{"compound": "(001)Si/SiO2 structure (model no. 3)", "system": "Si atom (bonded to 2 O at 1.64 to 1.65 Å and 2 Si at 2.32 to 2.35 Å; 0.6 Å from the defect's centre; 0.9 Å into the Si from the interface) at a regular Si-Si bond with added F (charge 0; spin moment 1 μB; 0.5 Å into the Si from the interface) in a stack", "method": "HSE06 ΔSCF", "remark": "atoms' shifts narrowly missed their lab check; one small model of the interface; the mean of any spin-split line; the passivant doesn't stay bonded at the defect; the named bond stays whole, and another breaks; the frozen core made Si's shifts 12% too large in test molecules", "Si 2p core-level shift relative to the mean binding energy inside defect-free Si [eV]": 1.80}